{"formula": "reaction [In(OH)3–NH2]⁻(aq) + HF2⁻(aq) (In–N cleavage, cluster model of InN in base)", "case": "3 extra explicit H2O, [etchant] = 1 M, incoming ligand coordinates to the metal first", "xc": "ωB97M-V/C-PCM//B3LYP-D4", "remark": "this method missed its lab check; the change with temperature is unreliable; continuum solvation is poor at so high a charge; the metal has fewer neighbors than in many solids, so may react far more easily than its film; the metal may hold too few waters; ωB97M-V's barriers on metals are below measured ones", "lg(k/s⁻¹) per bond from Eyring theory at 80 °C and c(etchant) = 1 mol/L": 9.0}
{"formula": "the aqueous cleavage of the Si-H bond of Si(SiH3)F2-H (a cluster model of silicon) by HF", "case": "3 further explicit waters, etchant at 1 mol/L, associative path", "xc": "PBE0-D3(BJ)/SMD//B3LYP-D4", "remark": "this method missed its lab check; the change with temperature is unreliable", "lg(k/s⁻¹) per bond from Eyring theory at 80 °C and c(etchant) = 1 mol/L": 4.8}
{"formula": "the aqueous cleavage of the Si-O bond of Si(OH)3-OH by HF2⁻", "case": "no further explicit waters, etchant at 1 mol/L, associative path", "xc": "PBE0-D3(BJ)/SMD//B3LYP-D4", "remark": "this method missed its lab check; the change with temperature is unreliable; with so few waters the separated reactants lie too high, so the etchant seems too reactive", "lg(k/s⁻¹) per bond from Eyring theory at 80 °C and c(etchant) = 1 mol/L": 6.1}
{"formula": "wet chemical oxidation of the Ge-Si bond in SiGe (cluster model GeH(SiH3)F-SiH3) by aqueous H2O2", "case": "3 extra explicit H2O, [etchant] = 1 M, multistep oxidation pathway", "xc": "ωB97M-V/C-PCM//B3LYP-D4", "remark": "this method missed its lab check; the change with temperature is unreliable; ωB97M-V's barriers for Ge and SiGe are far above those from measured etch rates", "lg(k/s⁻¹) per bond from Eyring theory at 80 °C and c(etchant) = 1 mol/L": -4.4}
{"formula": "water attack on SiCl3-Cl with Si–Cl bond rupture in aqueous media", "case": "+3 explicit H2O, pure H2O, associative", "xc": "PBE0-D3(BJ)/SMD//B3LYP-D4", "remark": "this method missed its lab check; the change with temperature is unreliable", "log10 k (Eyring, per bond, k in s⁻¹, 80 °C, pure water)": 4.0, "log10 k (Eyring, per bond, k in s⁻¹, 160 °C, pure water)": 4.3}
{"formula": "Si–O bond cleavage in Si(OH)2F-OSi(OH)3 (a cluster model of SiO2) by H3PO4 in aqueous solution", "case": "associative attack at 1 molar etchant, with 3 more water molecules included explicitly", "xc": "r²SCAN-D4/SMD//B3LYP-D4", "remark": "this method missed its lab check; the change with temperature is unreliable", "lg(k/s⁻¹) per bond from Eyring theory at 80 °C and c(etchant) = 1 mol/L": 4.0, "lg(k/s⁻¹) per bond from Eyring theory at 160 °C and c(etchant) = 1 mol/L": 3.3}
{"formula": "the aqueous cleavage of the Zr-O bond of ZrF3-OZr(OH)3 (a cluster model of ZrO2) by OH⁻", "case": "3 further explicit waters, etchant at 1 mol/L, hydrolysis", "xc": "PBE0-D3(BJ)/SMD//B3LYP-D4", "remark": "this method missed its lab check; the change with temperature is unreliable; the metal has fewer neighbors than in many solids, so may react far more easily than its film; the metal may hold too few waters; ωB97M-V's barriers on metals are below measured ones; forms with a further bridge, which can be much lower, were left out", "lg(k/s⁻¹) per bond from Eyring theory at 80 °C and c(etchant) = 1 mol/L": 4.6}
{"formula": "aqueous reaction between the HF2⁻ anion and SiCl2(OH)-Cl that breaks the Si–Cl bond", "case": "associative attack at 1 molar etchant, with 3 more water molecules included explicitly", "xc": "DLPNO-CCSD(T)/CBS//B3LYP-D4 plus ωB97M-V/SMD solvation", "remark": "this method missed its lab check; the change with temperature is unreliable", "lg(k/s⁻¹) per bond from Eyring theory at 80 °C and c(etchant) = 1 mol/L": 6.0}
{"formula": "aqueous cleavage of the Si-O bond of Si(C3H7)(OH)2-OSiH3 (a cluster model of a low-k film or a silane's monolayer) by water", "case": "+3 explicit H2O, pure H2O, associative", "xc": "r²SCAN-D4/SMD//B3LYP-D4", "remark": "this method missed its lab check; the change with temperature is unreliable", "log10 k (Eyring, per bond, k in s⁻¹, 80 °C, pure water)": -3.6, "log10 k (Eyring, per bond, k in s⁻¹, 160 °C, pure water)": -2.4}
{"formula": "the aqueous cleavage of the Ge-N bond of Ge(OH)3-NHGe(OH)3 (a cluster model of the oxidised surface of a nitride of Ge) by H3PO4", "case": "3 further explicit waters, etchant at 1 mol/L, associative path", "xc": "LC-ωPBE-D3(BJ)/SMD//B3LYP-D4", "remark": "this method missed its lab check; the change with temperature is unreliable", "lg(k/s⁻¹) per bond from Eyring theory at 80 °C and c(etchant) = 1 mol/L": 8.4, "lg(k/s⁻¹) per bond from Eyring theory at 160 °C and c(etchant) = 1 mol/L": 6.9}
{"formula": "aqueous cleavage of the Si-C bond of Si(OH)3-CH2SiH3 (a cluster model of SiC or SiCO) by F⁻ with NH4⁺", "case": "microsolvated by 3 additional H2O, c(preassociated etchant) = 1 mol/L, associative path", "xc": "LC-ωPBE-D3(BJ)/SMD//B3LYP-D4", "remark": "this method missed its lab check; the change with temperature is unreliable", "log10 of the reaction rate per bond in 1/s from the Eyring equation at 80 °C with the preassociated etchant complex at 1 M": -11.6}
{"formula": "aqueous cleavage of the Si-O bond of Si(OH)2-O in the ring Si(OH)2O(SiH2O)4 (a cluster model of SiO2) by HF", "case": "associative attack at 1 molar etchant, with 3 more water molecules included explicitly", "xc": "PBE0-D3(BJ)/SMD//B3LYP-D4", "remark": "this method missed its lab check; the change with temperature is unreliable", "lg(k/s⁻¹) per bond from Eyring theory at 80 °C and c(etchant) = 1 mol/L": 3.8}
{"formula": "H3PO4-aided aqueous reaction of water with the SiGe model cluster Si(GeH3)(OH)2-GeH3 that breaks the Si–Ge bond", "case": "associative attack at 1 molar etchant, with 3 more water molecules included explicitly", "xc": "r²SCAN-D4/SMD//B3LYP-D4", "remark": "this method missed its lab check; the change with temperature is unreliable; ωB97M-V's barriers for Ge and SiGe are far above those from measured etch rates", "lg(k/s⁻¹) per bond from Eyring theory at 80 °C and c(etchant) = 1 mol/L": 0.0, "lg(k/s⁻¹) per bond from Eyring theory at 160 °C and c(etchant) = 1 mol/L": 0.3}
{"formula": "the aqueous cleavage of the Si-H bond of Si(SiH3)2(OH)-H (a cluster model of silicon) by F⁻", "case": "3 further explicit waters, etchant at 1 mol/L, associative path", "xc": "r²SCAN-D4/SMD//B3LYP-D4", "remark": "this method missed its lab check; the change with temperature is unreliable", "lg(k/s⁻¹) per bond from Eyring theory at 80 °C and c(etchant) = 1 mol/L": 1.8}
{"formula": "silicon nitride wet-etch step in which aqueous H3O⁺ breaks the Si-N bond of the model cluster Si(NHSiH3)(OH)2-NHSiH3 by acid hydrolysis", "case": "associative attack at 1 molar etchant, with 3 more water molecules included explicitly", "xc": "PBE0-D3(BJ)/SMD//B3LYP-D4", "remark": "this method missed its lab check; the change with temperature is unreliable; ωB97M-V's Si-N barriers are far below those from measured etch rates", "lg(k/s⁻¹) per bond from Eyring theory at 80 °C and c(etchant) = 1 mol/L": 4.6, "lg(k/s⁻¹) per bond from Eyring theory at 160 °C and c(etchant) = 1 mol/L": 3.9}
{"formula": "Si(NHSiH3)2(OH)-NHSiH3 + NH4⁺/HF2⁻ reaction in water (Si–N cleavage, silicon nitride cluster model)", "case": "microsolvated by 3 additional H2O, c(preassociated etchant) = 1 mol/L, associative path", "xc": "LC-ωPBE-D3(BJ)/SMD//B3LYP-D4", "remark": "this method missed its lab check; the change with temperature is unreliable; ωB97M-V's Si-N barriers are far below those from measured etch rates", "log10 of the reaction rate per bond in 1/s from the Eyring equation at 80 °C with the preassociated etchant complex at 1 M": 2.7}